Computed values

formula & symmetry & functional & result \\
\hline
Sn5GeSe6 & No. 12 & r2SCAN+rVV10 & mean Bader basin volume (Sn) 23.3 Å³; mean Bader basin volume (Ge) 19.3 Å³; mean Bader basin volume (Se) 29.4 Å³ \\
CaMgIn3 & I-4m2 & DFT (r2SCAN) & mean Bader basin volume (Ca) 17.2 Å³; mean Bader basin volume (Mg) 8.3 Å³; mean Bader basin volume (In) 36.0 Å³ \\
Cs2CdI3Cl & No. 71 & r2SCAN+rVV10 & mean Bader basin volume (Cs) 40.3 Å³; mean Bader basin volume (Cd) 17.6 Å³; mean Bader basin volume (I) 52.5 Å³; mean Bader basin volume (Cl) 32.4 Å³ \\
Cr4InGaN2 & No. 187 & DFT (r2SCAN) & mean Bader basin volume (Cr) 10.4 Å³; mean Bader basin volume (In) 20.3 Å³; mean Bader basin volume (Ga) 17.7 Å³; mean Bader basin volume (N) 10.2 Å³ \\
Mn2Fe4GeSi & P-4m2 & DFT (r2SCAN) & mean Bader basin volume (Mn) 10.8 Å³; mean Bader basin volume (Fe) 11.4 Å³; mean Bader basin volume (Ge) 15.0 Å³; mean Bader basin volume (Si) 13.8 Å³ \\
Al3Ge & No. 221 & DFT (r2SCAN) & mean Bader basin volume (Al) 14.5 Å³; mean Bader basin volume (Ge) 22.6 Å³ \\
C9H10ClF2NPd & No. 2 & r2SCAN+rVV10 & mean Bader basin volume (N) 8.0 Å³; mean Bader basin volume (H) 6.4 Å³; mean Bader basin volume (Pd) 20.6 Å³; mean Bader basin volume (C) 9.2 Å³; mean Bader basin volume (Cl) 28.1 Å³; mean Bader basin volume (F) 15.5 Å³ \\
CmIrH6 & No. 166 & DFT (r2SCAN) & mean Bader basin volume (Cm) 18.5 Å³; mean Bader basin volume (Ir) 18.3 Å³; mean Bader basin volume (H) 5.5 Å³ \\